{"compound": "Ca2Mn2As2O", "space_group": "C2/m", "system": "(111) surface", "method": "r2SCAN meta-GGA", "surface energy [J/m2]": 0.6}
{"compound": "V2FeGe", "space_group": "Ama2", "system": "(031) surface", "method": "r2SCAN meta-GGA", "surface energy [J/m2]": 2.3}
{"compound": "Ba5P2O2", "space_group": "Ima2", "system": "(100) surface", "method": "r2SCAN meta-GGA", "surface energy [J/m2]": 0.5}
{"compound": "6H-perovskite Ba3CeRu2O9", "system": "(10-11)-oriented surface", "method": "r2SCAN meta-GGA", "surface energy [J/m2]": 1.1}
{"compound": "cubic Mg16SeS15", "space_group": "#217", "system": "(110)-oriented surface", "method": "r2SCAN meta-GGA", "surface energy [J/m2]": 0.7}
{"compound": "monoclinic AgZnInS3", "space_group": "#8", "system": "(20-1)-oriented surface", "method": "r2SCAN meta-GGA", "surface energy [J/m2]": 0.5}
{"compound": "cubic LaAl3 (lanthanum trialuminide)", "space_group": "#221", "system": "(210)-oriented surface", "method": "r2SCAN meta-GGA", "remark": "perhaps lowered by a distortion", "surface energy [J/m2]": 0.5}
{"compound": "Ni7Pt4", "space_group": "P-1", "system": "(01-3) surface", "method": "r2SCAN meta-GGA", "surface energy [J/m2]": 1.8}